3C-SiC (F-43m, cubic), complex formed by antisite C on the Si sublattice and a vacant Si site, 3C polytype, charge -1, spin 3/2, about Cs symmetry; r2SCAN on HSE06 geometries; total spin population on the C atoms: 2.90 electrons; total spin population on the Si atoms: 0.10 electrons
cubic diamond (C), complex formed by a substitutional Mg atom and a substitutional O atom, charge +2, spin 1, about C3v symmetry; DD-PBE0 on HSE06 geometries; total spin population on the C atoms: 1.87 electrons; total spin population on the Mg atoms: 0.13 electrons; total spin population on the O atoms: 0.00 electrons
monoclinic HfO₂, complex formed by a C-for-O substitution and a W-for-Hf substitution, charge -1, spin 1/2, on the O site with 4 Hf at a mean 2.20 Å, about C1 symmetry; DD-PBE0 on HSE06 geometries; total spin population on the C atoms: -0.05 electrons; total spin population on the Hf atoms: 0.02 electrons; total spin population on the O atoms: 0.21 electrons; total spin population on the W atoms: 0.82 electrons
monoclinic ZrO₂ (P2₁/c, monoclinic), complex formed by a C-for-O substitution and a N-for-O substitution, charge +2, spin 1/2, on the O site with 3 Zr at a mean 2.09 Å and the O site with 3 Zr at a mean 2.09 Å, about C1 symmetry; r2SCAN on HSE06 geometries; total spin population on the C atoms: 0.37 electrons; total spin population on the N atoms: 0.20 electrons; total spin population on the O atoms: 0.15 electrons; total spin population on the Zr atoms: 0.28 electrons
bixbyite In₂O₃, C-for-O substitution, charge +3, spin 1/2, about C1 symmetry; PBEsol on HSE06 geometries (remark: this charge is never the stable one); total spin population on the C atoms: 0.06 electrons; total spin population on the In atoms: 0.43 electrons; total spin population on the O atoms: 0.51 electrons
β-Ga₂O₃ (C2/m, monoclinic), complex formed by a C-for-O substitution and a Li-for-Ga substitution, charge +1, spin 1/2, on the Ga site with 6 O at a mean 2.00 Å and the O site with 4 Ga at a mean 2.01 Å, about Cs symmetry; PBEsol on HSE06 geometries (remark: this charge is never the stable one); total spin population on the C atoms: 0.53 electrons; total spin population on the Ga atoms: 0.12 electrons; total spin population on the Li atoms: 0.05 electrons; total spin population on the O atoms: 0.30 electrons
sinoite (Si₂N₂O), complex formed by a C-for-N substitution and a C-for-N substitution, charge 0, spin 1, about C1 symmetry; DD-PBE0 on HSE06 geometries; total spin population on the C atoms: 1.65 electrons; total spin population on the N atoms: 0.12 electrons; total spin population on the O atoms: 0.12 electrons; total spin population on the Si atoms: 0.12 electrons
HfZrO₄ (Pc, monoclinic), complex formed by a C-for-O substitution and an Y-for-Hf substitution, polar orthorhombic phase, Hf and Zr in alternate (001) planes, charge 0, spin 1/2, on the O site with 2 Hf and 2 Zr at a mean 2.19 Å, about C1 symmetry; r2SCAN on HSE06 geometries (remark: this charge is never the stable one); total spin population on the C atoms: 0.65 electrons; total spin population on the Hf atoms: 0.07 electrons; total spin population on the O atoms: 0.24 electrons; total spin population on the Y atoms: 0.03 electrons; total spin population on the Zr atoms: 0.01 electrons